Within LAK ΔSCF on r2SCAN geometries, a Ga atom (neighbours O at 1.86, 1.88, 1.90, 2.00 and 2.15 Å; nearest metal Ga at 2.96 Å; 2.19 Å from the defect) at an O vacancy (charge +2; the missing O was bonded to 3 In and 1 Ga; nearest metals In at 2.0 Å, In at 2.0 Å, Ga at 2.2 Å, In at 2.6 Å and Ga at 3.7 Å) in amorphous In-Ga-O with In:Ga = 3:1 (remark: not checked against measurements; a learned potential made the glass; without the cell's charged background, about 0.2 eV higher per unit of positive charge) is found to have a Ga 2p core-level binding energy shift relative to the Ga average in the defect-free film of 0.09 eV.
A Ga atom (with a share of the trapped electrons; neighbours O at 1.84, 1.93 and 2.10 Å; nearest metal Ga at 2.49 Å; 1.67 Å from the defect) at an O vacancy (charge 0; the missing O was bonded to 3 Ga; nearest metals Ga at 1.2 Å, Ga at 1.7 Å, Ga at 2.6 Å, Ga at 3.1 Å and Ga at 3.1 Å) in amorphous Ga-Zn-O with Ga:Zn = 5:1 was studied in HSE06 ΔSCF on r2SCAN geometries (remark: not checked against measurements; a learned potential made the glass; includes a lasting rearrangement of the glass), where its Ga 2p core-level binding energy shift relative to the Ga average in the defect-free film equals -0.25 eV.
Within LAK ΔSCF on r2SCAN geometries, a Ga atom (neighbours O at 1.84, 1.85, 1.90 and 1.91 Å; nearest metal In at 2.96 Å) in amorphous In-Ga-Zn oxide (In:Ga:Zn = 10:1:1) (defect-free, quenched sample 7) (remark: not checked against measurements; a learned potential made the glass) is found to have a Ga 2p core-level binding energy shift relative to the Ga average in the defect-free film of 0.15 eV.
A Ga atom (with a share of the trapped electrons; neighbours O at 1.87, 1.88 and 1.96 Å; nearest metal Zn at 2.49 Å; 1.74 Å from the defect) at an O vacancy (charge 0; the missing O was bonded to 2 In, 1 Ga and 1 Zn; nearest metals Zn at 1.7 Å, Ga at 1.7 Å, In at 2.4 Å, In at 2.4 Å and Ga at 3.3 Å) in amorphous indium gallium zinc oxide with an atomic ratio of In:Ga:Zn = 4:1:1 was studied in LAK ΔSCF on r2SCAN geometries (remark: not checked against measurements; a learned potential made the glass), where its Ga 2p core-level binding energy shift relative to the Ga average in the defect-free film equals -0.62 eV.
A Ga atom (bonded to 4 N at 1.93 to 2.01 Å; 2.0 Å from the defect's centre; 1.5 Å into the GaN from the interface at the N face (000-1) of GaN) at an N dangling bond (backed by three Ga) (charge +1; 0.9 Å into the GaN from the interface at the N face (000-1) of GaN) in a stack of HfO2/GaN(0001) was studied in PBEsol ΔSCF on HSE06 geometries (remark: atoms' shifts narrowly missed their lab check; one small model of the interface; the defect has rebonded away from its first site), where its Ga 2p binding energy shift with respect to the same atom without the defect equals 0.17 eV, its Ga 2p ΔBE, initial-state part (with defect minus without, same atom) equals 0.21 eV and its screening part of the defect-induced Ga 2p core-level shift (same atom, with vs. without the defect) equals -0.04 eV.
The nearest metal to an H on metal at an O vacancy holding two H (charge 0) in amorphous form of Ga2O3 was studied in LAK ΔSCF on r2SCAN geometries (remark: not checked against measurements; a learned potential made the glass), where its mean shift in Ga 2p core-electron binding energy (ΔCEBE) across 16 sites where the atom is gallium, measured from that element's average in the defect-free film equals -0.07 eV, its lowest Ga 2p binding energy shift among 16 Ga sites with respect to the Ga average in the defect-free film equals -0.84 eV, its Ga 2p chemical shift with respect to the average Ga 2p binding energy in the defect-free film, highest of 16 sites where that atom is gallium equals 0.64 eV, its 1-standard-deviation spread of the Ga 2p XPS chemical shift over the 16 sites at which that atom is gallium equals 0.39 eV, its chemical shift of the Ga 2p binding energy with respect to its average in the defect-free film, averaged over the 7 Ga atoms bound to 3 O and 1 H equals -0.13 eV and its chemical shift of the Ga 2p binding energy with respect to its average in the defect-free film, averaged over the 7 Ga atoms bound to 4 O and 1 H equals 0.00 eV.
A Ga atom (bonded to 3 N at 1.91 to 1.93 Å and 1 O at 2.03 Å; bonded to the added O; 1.0 Å into the GaN from the interface at the Ga face (0001) of GaN) at an N vacancy with added O (charge +1; 1.6 Å into the GaN from the interface at the Ga face (0001) of GaN) in a stack of pseudomorphic Al0.25Ga0.75N/GaN(0001) was studied in PBEsol ΔSCF on HSE06 geometries (remark: atoms' shifts narrowly missed their lab check; one small model of the interface; the alloy is an ordered stand-in), where its Ga 2p core-level shift (CLS) from the mean binding energy inside the GaN in the absence of the defect equals 0.89 eV, its gallium 2p chemical shift excluding final-state screening, referred to the average photoemission line inside the GaN without the defect equals 0.82 eV and its total Ga 2p BE shift minus its initial-state part (ref. mean line inside defect-free GaN) equals 0.07 eV.
A Ga atom (bonded to 3 O at 1.80 to 1.95 Å and 1 N at 1.92 Å; bonded to the added N; 1.9 Å into the amorphous InGa3Zn2O8 from the interface) at an O vacancy with 2 N in place of 2 O beside it (charge +6; 0.5 Å into the amorphous InGa3Zn2O8 from the interface) in a stack of a-HfO2/a-InGa3Zn2O8 stack was studied in r2SCAN ΔSCF on HSE06 geometries (remark: atoms' shifts narrowly missed their lab check; one small model of the interface; includes a wider rearrangement of the stack; an unsure alignment; atoms move off their sites; the defect has rebonded away from its first site), where its Ga 2p binding energy shift with respect to the same atom without the defect equals 1.24 eV.
A Ga atom (bonded to 3 N at 2.01 to 2.03 Å; 0.0 Å from the defect's centre; 0.5 Å into the Al0.25Ga0.75N from the interface at the metal face (0001) of Al0.25Ga0.75N) at a Ga dangling bond (backed by three N) (charge 0; spin moment 1 μB; 0.5 Å into the Al0.25Ga0.75N from the interface at the metal face (0001) of Al0.25Ga0.75N) in a stack of SiO2/Al0.25Ga0.75N system (polar Al0.25Ga0.75N orientations) was studied in HSE06 ΔSCF (remark: atoms' shifts narrowly missed their lab check; one small model of the interface; the mean of any spin-split line), where its Ga 2p core-level shift (CLS) from the mean binding energy inside the Al0.25Ga0.75N in the absence of the defect equals -0.22 eV.
Mg on Ga's site next to Si on As's site in zinc-blende GaAs (space group F-43m) (charge 0, atom: Ga with 1 Si at 2.38 Å and 3 As at 2.45 to 2.51 Å, 2.4 Å from the defect) was studied in HSE06 ΔSCF on r2SCAN geometries (remark: such values missed their lab check, which had only other elements; one k-point can split like atoms by about 0.3 eV; less sure, as charge may have moved towards the hole), where its ΔBE(Ga 2p) vs. defect-free bulk equals -0.24 eV.
Within PBEsol ΔSCF on HSE06 geometries, a Ga atom (bonded to 3 N at 1.97 to 2.07 Å and 1 Ga at 2.65 Å; 1.9 Å from the defect's centre; 4.5 Å into the GaN from the interface) (the lower in binding energy of 2 such) at an N vacancy (charge -1; 3.4 Å into the GaN from the interface) in a stack of SiO2/GaN(1-100) (remark: atoms' shifts narrowly missed their lab check; one small model of the interface) is found to have a Ga 2p binding energy shift with respect to the same atom without the defect of -0.89 eV, a Ga 2p ΔBE, initial-state part (with defect minus without, same atom) of -0.44 eV and a screening part of the defect-induced Ga 2p core-level shift (same atom, with vs. without the defect) of -0.45 eV.
Within HSE06 ΔSCF on r2SCAN geometries, a Ga atom (with a share of the trapped electrons; neighbours O at 1.86, 1.90 and 1.91 Å; nearest metal In at 2.70 Å; 1.71 Å from the defect) at an O vacancy with one H 2.9 Å away (charge -1; as H on metal; the missing O was bonded to 2 In, 1 Ga and 1 Zn; the metals nearest to the vacant site are In at 1.4 Å, Ga at 1.7 Å, In at 2.5 Å, Zn at 2.5 Å and In at 3.6 Å) in amorphous In-Ga-Zn oxide (In:Ga:Zn = 3:1:1) (remark: not checked against measurements; a learned potential made the glass; metals trap two of the electrons, and in HSE06 such forms are almost never as stable as charge +1; without the cell's charged background, about 0.2 eV higher per unit of positive charge) is found to have a Ga 2p core-level binding energy shift relative to the Ga average in the defect-free film of -0.55 eV.